Relaxed structures from a DFT study of N on Ge's site at the Lomer edge dislocation in Ge (Fd-3m)

They can include metastable forms and reference structures, such as a clean host or a free molecule. Learned potentials proposed many of the starting structures, and made any amorphous part.

The defect in the dipole's cell (Ge559N, charge +1), relaxed in r2SCAN:
560
Lattice="19.962 -20.1924 -2.0262 19.9653 20.1924 1.9898 0 0 16.0607" pbc="T T T"
Ge 30.621 -4.917 -0.378
Ge 28.522 -6.338 -0.055
Ge 26.388 -4.927 -0.07
Ge 34.829 -4.933 -0.07
Ge 20.06 -18.036 -0.019
Ge 22.158 -16.593 -0.025
Ge 18.184 -16.535 -0.014
Ge 20.504 -12.268 -0.024
Ge 24.501 -12.278 -0.022
Ge 16.599 -12.216 -0.021
Ge 12.662 -12.094 -0.014
Ge 26.561 -10.857 -0.021
Ge 14.669 -10.771 -0.018
Ge 18.57 -10.795 -0.023
Ge 22.507 -10.815 -0.026
Ge 8.647 -6.779 -0.006
Ge 12.64 -6.778 -0.014
Ge 16.517 -6.61 -0.02
Ge 20.393 -6.483 -0.027
Ge 24.43 -6.434 -0.034
Ge 32.702 -6.349 -0.043
Ge 10.643 -5.48 -0.01
Ge 6.78 -5.268 -0.006
Ge 14.508 -5.268 -0.014
Ge 18.355 -5.051 -0.022
Ge 22.333 -5.022 -0.031
Ge 9.398 -1.314 -0.011
Ge 11.889 -1.314 -0.008
Ge 5.649 -0.819 -0.002
Ge 15.637 -0.818 -0.016
Ge 1.623 -0.738 0.001
Ge 19.665 -0.738 -0.02
Ge 23.709 -0.675 -0.03
Ge 37.506 -0.676 -0.039
Ge 30.612 -3.249 1.733
Ge 28.234 -1.933 1.912
Ge 32.984 -1.938 1.91
Ge 19.677 -19.445 1.984
Ge 22.344 -15.161 1.986
Ge 18.379 -15.124 1.992
Ge 20.408 -13.691 1.987
Ge 24.427 -13.74 1.985
Ge 16.521 -13.589 1.986
Ge 10.644 -9.434 1.998
Ge 14.667 -9.429 1.99
Ge 18.57 -9.397 1.984
Ge 22.513 -9.357 1.979
Ge 26.571 -9.345 1.982
Ge 30.609 -9.326 1.975
Ge 8.626 -8.11 2.001
Ge 12.66 -8.109 1.994
Ge 16.597 -7.981 1.989
Ge 20.498 -7.913 1.982
Ge 24.51 -7.904 1.975
Ge 28.573 -7.823 1.966
Ge 10.643 -4.178 1.997
Ge 6.873 -3.907 2.003
Ge 14.415 -3.907 1.993
Ge 18.163 -3.633 1.983
Ge 22.154 -3.586 1.975
Ge 26.281 -3.482 1.955
Ge 34.939 -3.485 1.957
Ge 8.872 -2.602 1.996
Ge 12.415 -2.603 2
Ge 5.195 -2.216 2.003
Ge 16.092 -2.215 1.993
Ge 20.049 -2.147 1.988
Ge 24.08 -2.101 1.974
Ge 37.137 -2.102 1.961
Ge 8.282 1.974 2.001
Ge 13.006 1.974 1.997
Ge 4.118 2.113 2.005
Ge 17.17 2.113 1.994
Ge 21.191 2.156 1.99
Ge 25.119 2.234 1.994
Ge 36.098 2.235 1.981
Ge 28.838 2.583 1.956
Ge 32.38 2.581 1.961
Ge 10.643 3.248 1.999
Ge 6.31 3.499 2
Ge 14.977 3.498 1.999
Ge 19.092 3.599 1.998
Ge 23.067 3.656 2.006
Ge 26.837 3.892 1.986
Ge 34.38 3.892 1.97
Ge 30.609 4.164 1.973
Ge 8.623 7.831 2
Ge 12.668 7.83 1.998
Ge 16.751 7.913 2.001
Ge 20.749 7.922 1.996
Ge 24.653 7.974 1.991
Ge 28.591 8.096 1.984
Ge 10.645 9.34 1.997
Ge 14.69 9.334 2.003
Ge 18.745 9.374 1.999
Ge 22.682 9.396 1.995
Ge 26.583 9.419 1.989
Ge 30.609 9.421 1.98
Ge 24.737 13.582 1.991
Ge 20.861 13.707 1.997
Ge 16.827 13.756 1.992
Ge 22.898 15.14 1.99
Ge 18.92 15.169 1.989
Ge 30.609 -4.737 3.877
Ge 20.052 -18.041 3.996
Ge 18.168 -16.551 3.989
Ge 22.152 -16.596 3.989
Ge 20.511 -12.26 3.991
Ge 24.508 -12.268 3.992
Ge 16.598 -12.215 3.995
Ge 12.662 -12.096 4.002
Ge 14.668 -10.771 3.997
Ge 18.571 -10.794 3.992
Ge 22.513 -10.808 3.989
Ge 26.571 -10.839 3.991
Ge 8.645 -6.778 4.009
Ge 12.641 -6.777 4.002
Ge 16.522 -6.609 3.995
Ge 20.403 -6.482 3.988
Ge 24.441 -6.437 3.983
Ge 28.57 -6.293 3.966
Ge 32.649 -6.295 3.967
Ge 10.643 -5.48 4.005
Ge 6.777 -5.269 4.009
Ge 14.511 -5.269 4.001
Ge 18.362 -5.052 3.993
Ge 22.347 -5.021 3.986
Ge 26.412 -4.937 3.973
Ge 34.806 -4.94 3.972
Ge 9.398 -1.314 4.004
Ge 11.89 -1.314 4.007
Ge 5.644 -0.821 4.013
Ge 15.643 -0.82 3.999
Ge 1.611 -0.743 4.015
Ge 19.678 -0.743 3.994
Ge 23.729 -0.692 3.986
Ge 37.49 -0.691 3.978
Ge 27.834 -0.567 3.962
Ge 33.384 -0.567 3.959
Ge 7.869 0.557 4.008
Ge 13.418 0.557 4.004
Ge 3.763 0.695 4.01
Ge 17.524 0.695 4.002
Ge 21.575 0.747 3.997
Ge 25.61 0.83 3.992
Ge 35.609 0.829 3.974
Ge 29.361 1.31 3.978
Ge 31.856 1.309 3.981
Ge 10.644 4.782 4.008
Ge 6.442 4.961 4.009
Ge 14.847 4.96 4.006
Ge 18.907 5.031 4.005
Ge 22.874 5.065 4.008
Ge 26.74 5.256 3.99
Ge 34.478 5.257 3.978
Ge 30.611 5.463 3.983
Ge 8.595 6.316 4.009
Ge 12.693 6.315 4.007
Ge 16.822 6.451 4.01
Ge 20.843 6.499 4.01
Ge 24.731 6.602 4
Ge 28.612 6.764 3.992
Ge 32.607 6.767 3.983
Ge 14.688 10.84 4.01
Ge 18.742 10.832 4.004
Ge 22.684 10.794 4.002
Ge 26.586 10.761 3.997
Ge 24.656 12.21 3.997
Ge 16.746 12.285 3.998
Ge 20.755 12.278 4.003
Ge 12.687 12.359 4
Ge 19.101 16.605 3.999
Ge 23.09 16.558 4.001
Ge 21.205 18.044 3.993
Ge 19.675 -19.446 6.001
Ge 22.344 -15.16 5.996
Ge 18.379 -15.126 5.992
Ge 20.408 -13.692 5.991
Ge 24.428 -13.738 5.994
Ge 16.521 -13.59 6
Ge 10.644 -9.434 6.013
Ge 14.668 -9.429 6.004
Ge 18.573 -9.396 5.999
Ge 22.516 -9.356 5.996
Ge 26.584 -9.325 5.995
Ge 30.608 -9.318 5.994
Ge 8.626 -8.11 6.016
Ge 12.661 -8.109 6.01
Ge 16.598 -7.981 6.003
Ge 20.501 -7.911 5.998
Ge 24.513 -7.901 5.996
Ge 28.594 -7.794 5.994
Ge 10.643 -4.179 6.013
Ge 6.871 -3.907 6.018
Ge 14.417 -3.907 6.008
Ge 18.168 -3.634 5.999
Ge 22.16 -3.59 5.996
Ge 26.283 -3.49 5.994
Ge 34.936 -3.491 5.994
Ge 30.611 -3.252 5.994
Ge 8.871 -2.602 6.011
Ge 12.416 -2.604 6.015
Ge 5.192 -2.217 6.018
Ge 16.095 -2.216 6.008
Ge 20.055 -2.149 6.005
Ge 24.085 -2.103 6
Ge 37.131 -2.103 5.988
Ge 28.248 -1.955 5.996
Ge 32.97 -1.956 5.992
Ge 8.28 1.973 6.016
Ge 13.008 1.973 6.011
Ge 4.114 2.112 6.019
Ge 17.175 2.112 6.008
Ge 21.2 2.15 6.004
Ge 25.15 2.214 6.002
Ge 36.066 2.215 5.987
Ge 28.837 2.59 5.993
Ge 32.381 2.588 5.997
Ge 10.643 3.246 6.014
Ge 6.308 3.498 6.014
Ge 14.979 3.497 6.013
Ge 19.099 3.595 6.012
Ge 23.082 3.64 6.011
Ge 26.839 3.899 6.003
Ge 34.377 3.899 5.987
Ge 30.609 4.168 5.995
Ge 8.624 7.838 6.015
Ge 12.667 7.837 6.014
Ge 16.746 7.92 6.017
Ge 20.742 7.931 6.01
Ge 24.654 7.975 6.006
Ge 28.592 8.095 5.999
Ge 14.684 9.348 6.018
Ge 10.645 9.352 6.011
Ge 18.739 9.382 6.012
Ge 22.682 9.397 6.01
Ge 26.584 9.419 6.003
Ge 30.609 9.421 5.995
Ge 24.732 13.583 6.006
Ge 20.851 13.709 6.011
Ge 16.815 13.753 6.009
Ge 22.89 15.139 6.006
Ge 18.907 15.171 6.006
Ge 20.059 -18.036 8.009
Ge 22.157 -16.594 8.001
Ge 18.183 -16.535 7.994
Ge 20.506 -12.268 8.003
Ge 24.507 -12.269 7.999
Ge 16.6 -12.216 8.009
Ge 12.663 -12.095 8.016
Ge 14.669 -10.771 8.011
Ge 18.57 -10.795 8.006
Ge 22.509 -10.813 8.002
Ge 26.569 -10.84 7.998
Ge 8.645 -6.779 8.024
Ge 12.641 -6.777 8.017
Ge 16.522 -6.609 8.01
Ge 20.402 -6.482 8.005
Ge 24.441 -6.437 8.007
Ge 28.57 -6.293 8.022
Ge 32.649 -6.296 8.02
Ge 10.642 -5.48 8.02
Ge 6.777 -5.269 8.024
Ge 14.511 -5.269 8.016
Ge 18.362 -5.052 8.01
Ge 22.347 -5.021 8.009
Ge 26.411 -4.938 8.017
Ge 34.805 -4.939 8.015
Ge 9.398 -1.314 8.019
Ge 11.889 -1.315 8.022
Ge 5.643 -0.821 8.027
Ge 15.642 -0.821 8.013
Ge 1.61 -0.743 8.032
Ge 19.678 -0.743 8.01
Ge 23.728 -0.693 8.011
Ge 37.489 -0.691 8.003
Ge 27.834 -0.568 8.03
Ge 33.385 -0.567 8.026
Ge 7.868 0.557 8.022
Ge 13.417 0.557 8.019
Ge 3.763 0.694 8.024
Ge 17.523 0.694 8.016
Ge 21.575 0.746 8.015
Ge 25.609 0.828 8.014
Ge 35.608 0.831 7.997
Ge 29.361 1.309 8.009
Ge 31.856 1.309 8.011
Ge 10.644 4.783 8.02
Ge 6.443 4.962 8.021
Ge 14.847 4.961 8.019
Ge 18.909 5.029 8.016
Ge 22.873 5.066 8.008
Ge 26.74 5.256 8.012
Ge 34.478 5.256 8
Ge 30.61 5.462 8.007
Ge 8.595 6.318 8.021
Ge 12.693 6.317 8.019
Ge 16.825 6.449 8.019
Ge 20.844 6.5 8.013
Ge 24.731 6.602 8.015
Ge 28.611 6.765 8.007
Ge 32.606 6.766 7.998
Ge 18.738 10.834 8.021
Ge 22.681 10.796 8.016
Ge 26.585 10.761 8.011
Ge 14.671 10.865 8.02
Ge 24.655 12.21 8.012
Ge 16.741 12.289 8.02
Ge 20.751 12.28 8.018
Ge 12.66 12.396 8.019
Ge 19.094 16.602 8.02
Ge 23.085 16.557 8.017
Ge 21.199 18.043 8.011
Ge 30.61 -4.738 8.11
Ge 19.688 -19.442 10.014
Ge 22.344 -15.161 10.01
Ge 18.376 -15.13 10.013
Ge 20.405 -13.696 10.009
Ge 24.427 -13.74 10.005
Ge 16.521 -13.59 10.015
Ge 10.644 -9.435 10.028
Ge 14.667 -9.43 10.019
Ge 18.57 -9.398 10.013
Ge 22.511 -9.36 10.01
Ge 26.57 -9.347 10.008
Ge 30.608 -9.327 10.013
Ge 8.625 -8.111 10.031
Ge 12.66 -8.109 10.024
Ge 16.597 -7.982 10.018
Ge 20.497 -7.913 10.013
Ge 24.507 -7.907 10.016
Ge 28.572 -7.824 10.021
Ge 10.643 -4.179 10.028
Ge 6.872 -3.907 10.033
Ge 14.415 -3.907 10.022
Ge 18.163 -3.634 10.015
Ge 22.153 -3.587 10.016
Ge 26.28 -3.484 10.032
Ge 34.938 -3.484 10.032
Ge 8.872 -2.602 10.026
Ge 12.415 -2.604 10.03
Ge 5.194 -2.216 10.034
Ge 16.092 -2.216 10.023
Ge 20.049 -2.148 10.022
Ge 24.079 -2.102 10.027
Ge 37.136 -2.102 10.015
Ge 8.282 1.974 10.029
Ge 13.006 1.973 10.025
Ge 4.118 2.113 10.032
Ge 17.171 2.113 10.021
Ge 21.193 2.154 10.019
Ge 25.12 2.234 10.007
Ge 36.097 2.233 9.996
Ge 28.838 2.582 10.028
Ge 32.379 2.58 10.034
Ge 10.643 3.247 10.027
Ge 6.31 3.499 10.027
Ge 14.977 3.497 10.025
Ge 19.095 3.596 10.024
Ge 23.068 3.655 10.012
Ge 26.837 3.892 10.019
Ge 34.379 3.891 10.004
Ge 30.609 4.163 10.017
Ge 8.623 7.837 10.027
Ge 12.667 7.836 10.026
Ge 16.747 7.919 10.021
Ge 20.747 7.923 10.023
Ge 24.652 7.975 10.021
Ge 28.591 8.096 10.014
Ge 14.684 9.347 10.02
Ge 10.644 9.351 10.029
Ge 18.742 9.377 10.026
Ge 22.681 9.397 10.023
Ge 26.582 9.419 10.018
Ge 30.609 9.421 10.01
Ge 24.732 13.583 10.021
Ge 20.851 13.709 10.028
Ge 16.815 13.754 10.032
Ge 22.89 15.139 10.023
Ge 18.907 15.171 10.029
Ge 28.234 -1.936 10.079
Ge 32.983 -1.935 10.075
Ge 30.613 -3.25 10.253
Ge 20.059 -18.035 12.025
Ge 22.158 -16.593 12.018
Ge 18.175 -16.542 12.02
Ge 20.504 -12.269 12.02
Ge 24.502 -12.279 12.014
Ge 16.599 -12.216 12.024
Ge 12.663 -12.095 12.031
Ge 26.562 -10.858 12.012
Ge 14.67 -10.771 12.027
Ge 18.57 -10.795 12.021
Ge 22.507 -10.816 12.017
Ge 8.646 -6.78 12.039
Ge 12.639 -6.778 12.031
Ge 16.516 -6.61 12.024
Ge 20.392 -6.484 12.019
Ge 24.428 -6.436 12.022
Ge 32.701 -6.35 12.03
Ge 28.52 -6.339 12.042
Ge 10.642 -5.48 12.036
Ge 6.779 -5.268 12.04
Ge 14.507 -5.268 12.031
Ge 18.354 -5.051 12.026
Ge 22.332 -5.023 12.027
Ge 9.398 -1.314 12.033
Ge 11.888 -1.314 12.036
Ge 5.649 -0.819 12.042
Ge 15.637 -0.819 12.028
Ge 1.622 -0.738 12.046
Ge 19.665 -0.739 12.024
Ge 23.71 -0.677 12.028
Ge 37.505 -0.675 12.02
Ge 7.871 0.559 12.037
Ge 13.415 0.558 12.033
Ge 3.77 0.697 12.039
Ge 17.517 0.697 12.03
Ge 21.563 0.749 12.029
Ge 25.582 0.859 12.008
Ge 35.634 0.86 11.993
Ge 29.35 1.266 12.026
Ge 31.865 1.264 12.029
Ge 10.644 4.782 12.034
Ge 6.443 4.961 12.035
Ge 14.847 4.959 12.032
Ge 18.908 5.03 12.029
Ge 22.877 5.06 12.028
Ge 26.738 5.255 12.025
Ge 34.48 5.255 12.013
Ge 30.61 5.469 12.019
Ge 8.595 6.315 12.034
Ge 12.693 6.314 12.032
Ge 16.823 6.45 12.029
Ge 20.847 6.495 12.031
Ge 24.73 6.602 12.029
Ge 28.608 6.765 12.021
Ge 32.61 6.767 12.013
Ge 14.688 10.84 12.029
Ge 18.743 10.83 12.035
Ge 22.683 10.794 12.031
Ge 26.585 10.76 12.026
Ge 24.656 12.209 12.027
Ge 16.745 12.284 12.039
Ge 20.754 12.278 12.034
Ge 12.686 12.358 12.039
Ge 19.101 16.606 12.04
Ge 23.09 16.558 12.033
Ge 21.204 18.044 12.028
Ge 26.385 -4.928 12.061
Ge 34.827 -4.933 12.055
Ge 27.732 -0.554 12.099
Ge 33.48 -0.558 12.103
Ge 30.619 -4.918 12.363
Ge 19.688 -19.443 14.031
Ge 22.345 -15.161 14.028
Ge 18.376 -15.13 14.031
Ge 20.405 -13.695 14.028
Ge 24.428 -13.74 14.026
Ge 16.522 -13.589 14.031
Ge 10.643 -9.435 14.043
Ge 14.666 -9.43 14.035
Ge 18.568 -9.398 14.029
Ge 22.506 -9.363 14.026
Ge 26.55 -9.375 14.025
Ge 30.608 -9.333 14.024
Ge 8.626 -8.111 14.046
Ge 12.66 -8.109 14.04
Ge 16.595 -7.982 14.034
Ge 20.494 -7.914 14.028
Ge 24.501 -7.913 14.026
Ge 28.541 -7.868 14.024
Ge 10.643 -4.179 14.043
N 30.706 -4.239 14.022
Ge 6.878 -3.907 14.049
Ge 14.409 -3.907 14.038
Ge 18.147 -3.632 14.03
Ge 22.12 -3.579 14.026
Ge 26.252 -3.391 14.024
Ge 34.956 -3.4 14.025
Ge 8.874 -2.601 14.041
Ge 12.412 -2.603 14.045
Ge 5.204 -2.214 14.048
Ge 16.082 -2.213 14.038
Ge 20.026 -2.145 14.035
Ge 24.039 -2.107 14.032
Ge 37.17 -2.108 14.017
Ge 28.315 -1.996 14.025
Ge 32.893 -2.005 14.026
Ge 8.282 1.975 14.045
Ge 13.006 1.974 14.041
Ge 4.119 2.114 14.048
Ge 17.17 2.113 14.037
Ge 21.192 2.156 14.033
Ge 25.129 2.227 14.03
Ge 36.088 2.227 14.019
Ge 28.845 2.585 14.023
Ge 32.372 2.582 14.028
Ge 10.643 3.246 14.043
Ge 6.31 3.499 14.043
Ge 14.977 3.498 14.042
Ge 19.093 3.598 14.04
Ge 23.076 3.648 14.039
Ge 26.841 3.89 14.033
Ge 34.374 3.89 14.017
Ge 30.609 4.17 14.025
Ge 8.622 7.83 14.043
Ge 12.668 7.829 14.041
Ge 16.751 7.912 14.037
Ge 20.749 7.921 14.039
Ge 24.653 7.974 14.036
Ge 28.591 8.096 14.029
Ge 10.645 9.34 14.044
Ge 14.69 9.333 14.036
Ge 18.745 9.374 14.041
Ge 22.682 9.396 14.039
Ge 26.583 9.419 14.033
Ge 30.609 9.42 14.025
Ge 24.736 13.582 14.036
Ge 20.86 13.708 14.043
Ge 16.826 13.755 14.048
Ge 22.896 15.14 14.038
Ge 18.919 15.17 14.046
Ge 27.731 -0.554 15.948
Ge 33.482 -0.556 15.95
Ge 13.415 0.559 16.049
Ge 17.517 0.698 16.048
Ge 21.561 0.751 16.045
Ge 35.635 0.86 16.041
Ge 29.35 1.265 16.022
Ge 31.865 1.265 16.025
Ge 14.847 4.959 16.05
Ge 18.907 5.031 16.047
Ge 22.877 5.06 16.046
Ge 26.738 5.254 16.037
Ge 34.48 5.255 16.025
Ge 30.61 5.469 16.032
Ge 20.847 6.495 16.05
Ge 24.73 6.602 16.045
Ge 28.608 6.765 16.037
Ge 32.61 6.767 16.029
Ge 14.703 10.818 16.05
Ge 22.685 10.793 16.047
Ge 26.586 10.76 16.042
Ge 24.657 12.209 16.043
Ge 16.751 12.278 16.05
Ge 20.757 12.277 16.049
Ge 23.104 16.559 16.047
Ge 21.224 18.047 16.041
Ge 7.871 0.559 16.053
Ge 3.77 0.697 16.056
Ge 25.581 0.861 16.058
Ge 10.645 4.781 16.051
Ge 6.442 4.96 16.053
Ge 8.594 6.314 16.052
Ge 12.694 6.313 16.05
Ge 16.823 6.45 16.05
Ge 18.748 10.826 16.05
Ge 12.711 12.326 16.05
Ge 19.13 16.613 16.051
